Relaxed structures from a DFT study of C on P's site at the Ga core of the Lomer edge dislocation in GaP (F-43m)

They can include metastable forms and reference structures, such as a clean host or a free molecule. Learned potentials proposed many of the starting structures, and made any amorphous part.

The defect in the dipole's cell (CGa280P279, charge +1), relaxed in r2SCAN:
560
Lattice="19.1433 -19.3605 -1.9294 19.1434 19.3605 1.9258 0 0 15.4207" pbc="T T T"
Ga 19.16 -17.298 -0.001
P 17.359 -15.864 -0.002
P 21.171 -15.914 -0.002
Ga 19.651 -11.766 -0.002
Ga 23.486 -11.8 -0.002
Ga 15.907 -11.667 -0.001
Ga 12.146 -11.506 -0.001
P 25.483 -10.453 -0.001
P 21.586 -10.384 -0.002
P 10.207 -10.252 -0.001
P 14.075 -10.256 -0.001
P 17.815 -10.33 -0.002
Ga 8.274 -6.435 -0.001
Ga 12.141 -6.428 -0.001
Ga 15.875 -6.299 -0.002
Ga 19.595 -6.218 -0.002
Ga 23.452 -6.21 -0.002
Ga 27.38 -6.134 -0.003
Ga 31.32 -6.137 -0.003
P 10.204 -5.198 -0.001
P 6.457 -5.02 -0.001
P 13.95 -5.005 -0.001
P 17.659 -4.832 -0.002
P 21.471 -4.826 -0.002
P 25.357 -4.774 -0.003
P 33.342 -4.778 -0.003
P 29.351 -4.663 -0.003
Ga 8.4 -1.395 -0.001
Ga 12.15 -1.202 -0.001
Ga 5.241 -0.795 -0.001
Ga 1.444 -0.717 0
Ga 15.019 -0.659 -0.002
Ga 18.954 -0.722 -0.002
Ga 22.837 -0.673 -0.002
Ga 35.86 -0.672 -0.004
Ga 26.787 -0.579 -0.003
Ga 31.916 -0.579 -0.003
Ga 12.895 1.531 1.686
P 18.779 -18.645 1.926
Ga 17.579 -14.504 1.926
Ga 21.388 -14.546 1.926
P 23.396 -13.197 1.926
P 19.535 -13.134 1.926
P 15.832 -12.99 1.927
Ga 10.208 -8.965 1.926
Ga 14.072 -8.968 1.928
Ga 17.822 -8.99 1.925
Ga 21.597 -8.995 1.926
Ga 25.481 -9.026 1.926
P 8.27 -7.705 1.932
P 12.143 -7.703 1.93
P 15.943 -7.616 1.924
P 19.688 -7.586 1.925
P 23.529 -7.612 1.926
P 27.418 -7.572 1.925
Ga 10.219 -3.901 1.883
Ga 6.535 -3.733 1.94
Ga 13.87 -3.699 1.931
Ga 17.463 -3.468 1.918
Ga 21.291 -3.453 1.926
Ga 25.228 -3.377 1.925
Ga 33.473 -3.38 1.925
Ga 29.351 -3.232 1.925
P 11.946 -2.408 1.946
P 4.902 -2.125 1.937
P 15.499 -2.09 1.895
P 19.291 -2.063 1.927
P 23.15 -2.034 1.925
P 35.55 -2.035 1.925
P 27.156 -1.931 1.925
P 31.547 -1.931 1.925
Ga 3.876 2.029 1.936
Ga 16.582 2.02 1.926
Ga 20.412 2.057 1.926
Ga 24.185 2.117 1.926
Ga 34.523 2.119 1.924
Ga 27.705 2.575 1.925
Ga 31.002 2.574 1.925
P 10.167 2.946 1.901
P 5.97 3.339 1.926
P 14.47 3.292 1.895
P 18.411 3.448 1.927
P 22.208 3.495 1.925
P 25.764 3.773 1.925
P 32.943 3.774 1.924
P 29.353 4.122 1.925
Ga 8.255 7.417 1.927
Ga 12.14 7.389 1.915
Ga 16.061 7.546 1.926
Ga 19.903 7.588 1.927
Ga 23.65 7.691 1.925
Ga 27.412 7.854 1.925
P 10.205 8.868 1.925
P 14.058 8.887 1.924
P 17.962 8.964 1.927
P 21.739 9.026 1.926
P 25.482 9.103 1.925
Ga 23.673 13.05 1.925
Ga 16.1 13.142 1.926
Ga 19.953 13.132 1.926
P 18.081 14.528 1.926
P 21.891 14.519 1.926
P 8.459 -2.452 2.004
Ga 7.89 1.908 1.961
Ga 8.303 -6.403 3.85
Ga 15.876 -6.299 3.85
P 10.215 -5.135 3.843
P 17.657 -4.829 3.847
P 7.406 0.539 3.85
P 13.052 0.493 3.818
Ga 10.182 4.417 3.812
Ga 14.242 4.677 3.84
P 12.153 5.938 3.841
P 16.138 6.131 3.842
Ga 19.164 -17.298 3.854
P 17.361 -15.864 3.854
P 21.177 -15.915 3.853
Ga 19.652 -11.766 3.853
Ga 23.489 -11.802 3.853
Ga 15.907 -11.667 3.854
Ga 12.146 -11.504 3.854
P 25.49 -10.46 3.853
P 21.589 -10.385 3.852
P 14.075 -10.256 3.855
P 17.816 -10.329 3.853
P 10.207 -10.25 3.855
Ga 12.122 -6.406 3.851
Ga 19.593 -6.216 3.85
Ga 23.452 -6.21 3.853
Ga 27.381 -6.135 3.852
Ga 31.32 -6.138 3.852
P 6.456 -5.025 3.867
P 13.953 -5.009 3.854
P 21.472 -4.826 3.853
P 25.359 -4.775 3.853
P 33.342 -4.779 3.853
P 29.351 -4.664 3.853
Ga 9.01 -1.116 3.904
Ga 11.433 -1.149 3.887
Ga 5.312 -0.774 3.864
Ga 15.128 -0.814 3.863
Ga 1.457 -0.712 3.857
Ga 18.963 -0.713 3.856
Ga 22.842 -0.672 3.854
Ga 35.864 -0.672 3.852
Ga 26.788 -0.578 3.853
Ga 31.917 -0.578 3.852
P 3.506 0.674 3.856
P 16.917 0.662 3.853
P 20.786 0.713 3.855
P 24.665 0.785 3.854
P 34.041 0.786 3.852
P 28.233 1.294 3.852
P 30.473 1.295 3.853
Ga 6.142 4.725 3.853
Ga 18.166 4.807 3.855
Ga 21.979 4.853 3.854
Ga 25.661 5.093 3.853
Ga 33.041 5.095 3.852
Ga 29.351 5.367 3.852
P 8.239 5.966 3.852
P 20.018 6.222 3.855
P 23.724 6.369 3.853
P 27.419 6.574 3.853
P 31.282 6.575 3.853
Ga 10.206 10.313 3.852
Ga 14.067 10.32 3.852
Ga 17.953 10.353 3.854
Ga 21.73 10.363 3.853
Ga 25.485 10.39 3.856
P 16.021 11.737 3.853
P 23.609 11.738 3.853
P 12.138 11.786 3.853
P 19.862 11.765 3.854
Ga 18.261 15.902 3.855
Ga 22.071 15.87 3.857
P 20.262 17.296 3.855
P 18.781 -18.645 5.781
Ga 17.58 -14.503 5.781
Ga 21.391 -14.547 5.781
P 23.401 -13.198 5.78
P 19.538 -13.133 5.781
P 15.833 -12.989 5.782
Ga 10.208 -8.958 5.781
Ga 14.067 -8.959 5.779
Ga 17.822 -8.989 5.779
Ga 21.597 -8.995 5.779
Ga 25.484 -9.029 5.78
P 8.277 -7.691 5.779
P 12.139 -7.692 5.779
P 15.943 -7.614 5.778
P 19.689 -7.586 5.777
P 23.531 -7.614 5.78
P 27.42 -7.573 5.78
Ga 10.21 -3.866 5.784
Ga 6.57 -3.699 5.786
Ga 13.849 -3.705 5.786
Ga 17.482 -3.487 5.784
Ga 21.295 -3.453 5.781
Ga 25.23 -3.377 5.78
Ga 33.474 -3.379 5.78
Ga 29.352 -3.231 5.78
P 8.452 -2.417 5.783
P 11.969 -2.421 5.787
P 4.908 -2.121 5.783
P 15.517 -2.133 5.791
P 19.296 -2.065 5.781
P 23.153 -2.034 5.781
P 35.551 -2.035 5.779
P 27.157 -1.931 5.78
P 31.548 -1.931 5.78
Ga 7.857 1.846 5.787
Ga 12.562 1.841 5.756
Ga 3.88 2.022 5.785
Ga 16.543 2.008 5.779
Ga 20.398 2.059 5.781
Ga 24.18 2.118 5.781
Ga 34.525 2.12 5.779
Ga 27.703 2.575 5.78
Ga 31.002 2.575 5.78
P 10.204 2.978 5.77
P 5.983 3.336 5.781
P 14.434 3.32 5.779
P 18.382 3.439 5.781
P 22.199 3.494 5.782
P 25.761 3.773 5.781
P 32.943 3.774 5.78
P 29.352 4.122 5.78
Ga 8.264 7.407 5.779
Ga 12.14 7.391 5.772
Ga 16.056 7.534 5.774
Ga 19.902 7.588 5.781
Ga 23.649 7.691 5.782
Ga 27.412 7.855 5.781
P 10.206 8.867 5.779
P 14.059 8.885 5.778
P 17.957 8.957 5.778
P 21.738 9.026 5.781
P 25.481 9.102 5.783
Ga 23.675 13.049 5.782
Ga 16.1 13.14 5.782
Ga 19.953 13.131 5.783
P 18.081 14.527 5.782
P 21.891 14.517 5.785
Ga 19.164 -17.298 7.708
P 17.361 -15.864 7.708
P 21.177 -15.915 7.708
Ga 19.651 -11.764 7.708
Ga 23.488 -11.801 7.707
Ga 15.905 -11.662 7.709
Ga 12.146 -11.501 7.709
P 25.489 -10.46 7.707
P 21.588 -10.383 7.707
P 17.815 -10.326 7.708
P 10.207 -10.246 7.709
P 14.074 -10.25 7.709
Ga 8.294 -6.405 7.709
Ga 12.12 -6.406 7.709
Ga 15.876 -6.303 7.709
Ga 19.601 -6.224 7.708
Ga 23.454 -6.21 7.707
Ga 27.382 -6.136 7.707
Ga 31.321 -6.138 7.707
P 10.207 -5.15 7.709
P 6.46 -5.013 7.709
P 13.956 -5.018 7.709
P 17.667 -4.844 7.708
P 21.475 -4.828 7.708
P 25.36 -4.776 7.707
P 33.343 -4.779 7.707
P 29.352 -4.664 7.707
Ga 8.996 -1.169 7.709
Ga 11.418 -1.17 7.709
Ga 5.314 -0.779 7.71
Ga 15.099 -0.783 7.709
Ga 1.459 -0.712 7.71
Ga 18.958 -0.716 7.708
Ga 22.84 -0.672 7.708
Ga 35.865 -0.671 7.707
Ga 26.787 -0.579 7.708
Ga 31.918 -0.578 7.707
P 7.416 0.522 7.71
P 12.993 0.523 7.709
P 3.509 0.672 7.71
P 16.906 0.665 7.708
P 20.779 0.713 7.708
P 24.663 0.785 7.708
P 34.042 0.786 7.707
P 28.232 1.294 7.707
P 30.472 1.294 7.707
Ga 10.207 4.439 7.709
Ga 6.147 4.72 7.71
Ga 14.26 4.706 7.709
Ga 18.165 4.804 7.709
Ga 21.979 4.854 7.709
Ga 25.661 5.094 7.708
Ga 33.042 5.096 7.708
Ga 29.352 5.368 7.708
P 8.247 5.962 7.709
P 12.164 5.954 7.709
P 16.15 6.146 7.709
P 20.018 6.22 7.709
P 23.725 6.369 7.71
P 27.419 6.575 7.709
P 31.283 6.576 7.708
Ga 10.208 10.311 7.709
Ga 14.067 10.316 7.709
Ga 17.949 10.346 7.709
Ga 21.731 10.365 7.709
Ga 25.492 10.401 7.706
P 16.02 11.734 7.709
P 23.61 11.739 7.71
P 12.139 11.784 7.709
P 19.859 11.761 7.709
Ga 18.263 15.904 7.709
Ga 22.081 15.879 7.71
P 20.264 17.296 7.709
P 18.779 -18.645 9.635
Ga 17.578 -14.503 9.635
Ga 21.388 -14.545 9.635
P 23.395 -13.196 9.634
P 19.535 -13.132 9.635
P 15.832 -12.989 9.635
Ga 10.208 -8.958 9.637
Ga 14.067 -8.959 9.638
Ga 17.821 -8.989 9.638
Ga 21.596 -8.995 9.636
Ga 25.481 -9.026 9.634
P 8.277 -7.69 9.64
P 12.139 -7.692 9.639
P 15.943 -7.614 9.639
P 19.688 -7.586 9.638
P 23.529 -7.612 9.634
P 27.418 -7.572 9.635
Ga 10.21 -3.867 9.634
Ga 6.57 -3.699 9.633
Ga 13.849 -3.705 9.632
Ga 17.482 -3.487 9.632
Ga 21.295 -3.454 9.635
Ga 25.23 -3.377 9.634
Ga 33.474 -3.379 9.634
Ga 29.352 -3.232 9.635
P 8.452 -2.417 9.635
P 11.969 -2.421 9.631
P 4.908 -2.121 9.636
P 15.517 -2.133 9.626
P 19.297 -2.065 9.635
P 23.153 -2.034 9.635
P 35.551 -2.035 9.634
P 27.157 -1.931 9.635
P 31.548 -1.931 9.635
Ga 7.857 1.846 9.632
Ga 3.88 2.022 9.636
Ga 16.543 2.007 9.638
Ga 20.398 2.058 9.636
Ga 24.18 2.118 9.636
Ga 34.525 2.12 9.634
Ga 27.703 2.574 9.635
Ga 31.002 2.575 9.635
P 10.204 2.978 9.648
P 5.983 3.336 9.638
P 14.434 3.32 9.639
P 18.382 3.439 9.636
P 22.199 3.493 9.636
P 25.761 3.773 9.635
P 32.943 3.774 9.635
P 29.352 4.122 9.635
Ga 8.264 7.408 9.639
Ga 12.14 7.391 9.647
Ga 16.056 7.534 9.644
Ga 19.903 7.587 9.636
Ga 23.654 7.697 9.635
Ga 27.414 7.858 9.635
P 10.206 8.867 9.639
P 14.059 8.885 9.64
P 17.957 8.957 9.64
P 21.739 9.026 9.635
P 25.486 9.11 9.635
Ga 16.101 13.141 9.636
Ga 19.957 13.134 9.635
Ga 23.683 13.059 9.635
P 18.082 14.528 9.636
P 21.893 14.52 9.635
Ga 12.562 1.841 9.662
Ga 9.01 -1.116 11.514
Ga 11.433 -1.149 11.531
Ga 19.16 -17.298 11.562
P 17.358 -15.864 11.563
P 21.171 -15.914 11.563
Ga 19.651 -11.766 11.564
Ga 23.486 -11.8 11.562
Ga 15.907 -11.667 11.563
Ga 12.145 -11.504 11.564
P 25.483 -10.453 11.561
P 21.587 -10.384 11.563
P 14.075 -10.256 11.562
P 17.815 -10.329 11.565
P 10.207 -10.25 11.563
Ga 8.303 -6.403 11.569
Ga 12.122 -6.406 11.567
Ga 15.876 -6.3 11.568
Ga 19.593 -6.216 11.566
Ga 23.452 -6.21 11.562
Ga 27.38 -6.134 11.563
Ga 31.32 -6.137 11.563
P 10.215 -5.135 11.575
P 6.456 -5.025 11.552
P 13.953 -5.01 11.564
P 17.657 -4.829 11.57
P 21.472 -4.827 11.563
P 25.358 -4.775 11.563
P 33.342 -4.778 11.562
P 29.351 -4.663 11.562
Ga 5.312 -0.774 11.555
Ga 15.128 -0.814 11.555
Ga 1.457 -0.712 11.563
Ga 18.963 -0.714 11.561
Ga 22.842 -0.672 11.562
Ga 35.864 -0.672 11.561
Ga 26.788 -0.579 11.562
Ga 31.917 -0.579 11.562
P 7.406 0.539 11.569
P 13.052 0.493 11.6
P 3.506 0.674 11.564
P 16.917 0.662 11.564
P 20.786 0.712 11.562
P 24.665 0.785 11.563
P 34.041 0.786 11.561
P 28.233 1.294 11.562
P 30.473 1.294 11.562
Ga 10.182 4.417 11.606
Ga 6.141 4.725 11.565
Ga 14.242 4.677 11.578
Ga 18.166 4.808 11.562
Ga 21.979 4.853 11.562
Ga 25.661 5.094 11.562
Ga 33.041 5.096 11.562
Ga 29.352 5.368 11.562
P 12.153 5.938 11.577
P 8.238 5.967 11.567
P 16.138 6.131 11.575
P 20.019 6.222 11.563
P 23.725 6.37 11.561
P 27.419 6.576 11.562
P 31.282 6.577 11.561
Ga 10.206 10.314 11.567
Ga 14.068 10.32 11.566
Ga 17.954 10.353 11.563
Ga 21.732 10.365 11.562
Ga 25.493 10.401 11.565
P 16.022 11.737 11.564
P 23.611 11.74 11.56
P 12.139 11.786 11.565
P 19.863 11.765 11.562
Ga 18.264 15.904 11.563
Ga 22.081 15.879 11.562
P 20.264 17.296 11.563
P 8.459 -2.452 13.414
P 18.773 -18.643 13.491
Ga 17.577 -14.504 13.491
Ga 21.385 -14.546 13.491
P 23.39 -13.195 13.491
P 19.533 -13.133 13.491
P 15.832 -12.99 13.491
Ga 10.208 -8.965 13.492
Ga 14.072 -8.968 13.49
Ga 17.822 -8.99 13.492
Ga 21.596 -8.995 13.491
Ga 25.481 -9.026 13.49
P 8.27 -7.705 13.487
P 12.143 -7.703 13.488
P 15.943 -7.616 13.493
P 19.688 -7.586 13.492
P 23.528 -7.612 13.491
P 27.417 -7.571 13.49
Ga 10.219 -3.901 13.536
Ga 6.535 -3.733 13.479
Ga 13.87 -3.699 13.487
Ga 17.463 -3.468 13.499
Ga 21.291 -3.454 13.491
Ga 25.227 -3.377 13.49
Ga 33.473 -3.38 13.49
Ga 29.351 -3.232 13.49
P 11.946 -2.409 13.473
P 4.902 -2.125 13.482
P 15.499 -2.09 13.522
P 19.291 -2.064 13.49
P 23.149 -2.034 13.491
P 35.55 -2.035 13.489
P 27.155 -1.931 13.49
P 31.547 -1.931 13.49
Ga 7.889 1.909 13.458
Ga 3.876 2.029 13.484
Ga 16.583 2.02 13.491
Ga 20.412 2.057 13.49
Ga 24.185 2.118 13.491
Ga 34.523 2.119 13.489
Ga 27.705 2.575 13.49
Ga 31.002 2.575 13.49
P 10.166 2.946 13.517
P 5.97 3.339 13.493
P 14.47 3.292 13.523
P 18.411 3.448 13.49
P 22.208 3.495 13.491
P 25.764 3.774 13.49
P 32.943 3.774 13.489
P 29.353 4.122 13.49
Ga 8.255 7.417 13.491
Ga 12.14 7.389 13.503
Ga 16.061 7.546 13.491
Ga 19.903 7.589 13.49
Ga 23.65 7.692 13.489
Ga 27.413 7.855 13.49
P 10.205 8.868 13.494
P 14.059 8.887 13.494
P 17.962 8.964 13.49
P 21.739 9.027 13.49
P 25.481 9.102 13.488
Ga 23.675 13.049 13.489
Ga 16.101 13.142 13.491
Ga 19.955 13.132 13.49
P 18.082 14.528 13.491
P 21.892 14.518 13.488
Ga 12.895 1.531 13.732
C 13.15 0.451 15.419
P 7.378 0.608 15.42
P 3.485 0.689 15.42
P 16.911 0.675 15.419
P 20.776 0.711 15.418
P 24.662 0.784 15.418
P 34.039 0.786 15.417
P 28.232 1.294 15.418
P 30.472 1.294 15.418
Ga 10.132 4.418 15.42
Ga 6.136 4.73 15.42
Ga 14.272 4.708 15.419
Ga 18.173 4.809 15.419
Ga 21.982 4.853 15.419
Ga 25.662 5.094 15.418
Ga 33.041 5.094 15.417
Ga 29.352 5.368 15.418
P 12.147 5.928 15.419
P 8.222 5.985 15.42
P 16.156 6.153 15.419
P 20.023 6.224 15.419
P 23.727 6.37 15.418
P 27.42 6.575 15.418
P 31.283 6.575 15.417
Ga 10.204 10.314 15.42
Ga 14.068 10.321 15.419
Ga 17.953 10.353 15.419
Ga 21.73 10.363 15.419
Ga 25.485 10.39 15.415
P 16.022 11.738 15.419
P 23.609 11.738 15.418
P 12.138 11.786 15.419
P 19.862 11.765 15.418
Ga 18.261 15.902 15.418
Ga 22.072 15.87 15.415
P 20.262 17.296 15.417
